Calculated properties

At the DFT (PBEsol) level, randomly distributed Ta vacancies in tantalum mononitride in Fm$\bar{3}$m (concentration 6% on the tantalum sublattice, 2.9 per 100 sites overall) (remark: the perfect host distorts too; part may come from the host's own distortion) shows a root-mean-square displacement of atoms from their ideal lattice positions of 0.14 Å and a largest principal strain against the perfect crystal at equal volume (in any cell, uncertain by up to 2 points) of 1.3 %.